## Co adatom on Ir(110)
r2SCAN+rVV10 results
remark: this method missed its lab check on barriers; the program warned about an electronic state; the slab's magnetism may be an artefact
hopping diffusion barrier in the second easiest direction: 1.392 eV